First-principles data

compound & space group & system & functional & calculated minimum direct band gap [eV] \\
\hline
HfPtSi & F-43m & - & HSE06@PBE & 2.693 \\
LiAgCl2 & R-3m & (10-10) surface plane, 7.5 Å thick film & HSE03 & 3.430 \\
GaIn2As2Sb & Imm2 & (010) surface plane, 6.4 Å thick film & r2SCAN & 0.955 \\
ordered Ga0.5Al0.5N & Pmn21 & (100) surface plane, 9.4 Å thick film & PBE+D3(BJ) & 2.505 \\